Calculated properties

Mo substituting for Ti in D022 TiAl3 (I4/mmm) (1 in 9) was studied in DFT-HSE06, where its DOS near EF (about ±0.4 eV) equals 0.304 states/eV per atom. A neutral Sc vacancy (next to 4 Cu and 4 Zn) in Sc3Cu2Zn (P-3m1) (36-atom cell) was studied in DFT-HSE06, where its DOS near EF (about ±0.4 eV) equals 0.590 states/eV per atom. Ag2Ti2HfS6 (P-31m, No. 162) was studied in DFT-r2SCAN, where its DOS near EF (about ±0.4 eV) equals 0.567 states/eV per atom. Within GAM, neutral B at an interstitial site (B(i)) in CaLaCo4P4 (P4/mmm, No. 123) (supercell size: 40 atoms) is found to have a DOS near EF (about ±0.4 eV) of 0.627 states/eV per atom, a near-EF spin polarization of 0.24 %, a total spin moment per cell of 11.17 μB and a maximum spin magnetic moment on a single atom of 0.738 μB. Within mTASK, rhombohedral Ni3C is found to have a DOS near EF (about ±0.4 eV) of 0.534 states/eV per atom. A Bi substitutional on As (Bi(As)) in Pd7ZnAs2Te2 (I4/mmm, No. 139) (sublattice concentration 1/4) was studied in HSE12s, where its DOS near EF (about ±0.4 eV) equals 0.312 states/eV per atom. Within HISS, P substituting for Se in Sc5CSe4 (I4/m) (1 in 12) is found to have a DOS near EF (about ±0.4 eV) of 0.330 states/eV per atom. Sc substituting for V in C15 TaV2 (Fd-3m) (1 in 16) was studied in DFT-r2SCAN, where its DOS near EF (about ±0.4 eV) equals 1.306 states/eV per atom.